Simulation summary

Q: What does HSE06 hybrid DFT give for Cs₂LiAgBr₃Cl (space group #99)?
A: The volume is 35 Å³ per atom.

Q: What does SevenNet-l3i5 (machine-learned potential) give for neutral Bi(Yb) in YbBi₂O₄Br (space group #123) (32-atom cell, from the pure elements) (remark: doubtful: the result may have an error that comes from the set-up or the analysis)?
A: The formation energy is 2.1 eV.